Computed values

Sr5Cd in P4/mmm; DFT-LDA; formation energy per atom: -0.11 eV per atom
Al1 Ga1 In1 Te3 in Cm, monoclinic; optB88-vdW (remark: doubtful: it includes the strain energy of another functional's geometry); formation energy per atom: -0.38 eV per atom
ordered Sb2S0.5Se2.5 in C2/m, monoclinic; DFT (r2SCAN); formation energy per atom: -0.21 eV per atom
Hf1 La2 Mg1 O6 in R3, rhombohedral; SevenNet-l3i5 (machine-learned potential); formation energy per atom: -3.35 eV per atom
Ag1 Cu1 in P4/mmm, tetragonal; hybrid DFT (HSE06) (remark: doubtful: it includes the strain energy of another functional's geometry); formation energy per atom: 0.09 eV per atom
As1 B7 P2 Sb4 in R3m, rhombohedral; DFT (r2SCAN); formation energy per atom: 0.17 eV per atom
Pt1 Sn1 Te8 Ti2 in P2/m, monoclinic; r²SCAN+D3(BJ); formation energy per atom: -0.49 eV per atom
Ga1 Li1 Se2 in P4/nmm, tetragonal, Pccm ordering, 0% unlike pairs; rev-vdW-DF2; formation energy per atom: -0.53 eV per atom
B4 Co1 Mn1 Ni2 in Pm, monoclinic; PET-OMat-S (machine-learned potential); formation energy per atom: -0.33 eV per atom
Co1 Pd3 Sr2 Zn4 in P-4m2, tetragonal; PET-OMat-S (machine-learned potential); formation energy per atom: -0.39 eV per atom
Cu2 Ge1 O4 Sr1 in P3221, trigonal; MS0; formation energy per atom: -1.62 eV per atom
Ba3Ge4 in Immm; PET-OMAD-S (machine-learned potential); formation energy per atom: -0.57 eV per atom
Cu1 Ni2 Pd1 Sn4 in P-3m1, trigonal; MACE-MPA-0 (machine-learned potential); formation energy per atom: -0.26 eV per atom
KF5 in I41/amd; DFT (PBEsol); formation energy per atom: -0.96 eV per atom
Nb1 Te8 Ti2 W1 in Pmm2, orthorhombic; PET-OMat-S (machine-learned potential) (remark: doubtful: it includes the strain energy of another functional's geometry); formation energy per atom: -0.42 eV per atom
GaAl3BAs5 in R3m, R3m order with 7% unlike pairs; PET-MAD-S 1.6+D3(BJ) (machine-learned potential); formation energy per atom: -0.34 eV per atom
Al7 As3 P2 Sb2 in R3m, rhombohedral; MS0 (remark: doubtful: it includes the strain energy of another functional's geometry); formation energy per atom: -0.53 eV per atom
F5 Mn1 Mo1 in C2/c, monoclinic; rMS-RPBEl (remark: doubtful: it includes the strain energy of another functional's geometry); formation energy per atom: -2.18 eV per atom
C42H24N16Te2 in P-1; rVV10; formation energy per atom: 0.11 eV per atom
Co4 Sb3 Sn1 Ti8 in Cm, monoclinic; DFT (PBEsol); formation energy per atom: -0.41 eV per atom
S1 Sn1 in P4/nmm, tetragonal, initially P4/nmm; r²SCAN+rVV10; formation energy per atom: -0.43 eV per atom [lab value: S1 Sn1 (Pnma): formation enthalpy -100 kJ/mol (298 K)]
In2 K1 O2 Tl1 in Cm, monoclinic; DFT (PBEsol); formation energy per atom: -0.93 eV per atom
Ag1 Co3 Ru1 in R3m, rhombohedral; MACE-MPA-0 (machine-learned potential); formation energy per atom: 0.28 eV per atom
WSi in P213; MACE-MPA-0 (machine-learned potential); formation energy per atom: -0.20 eV per atom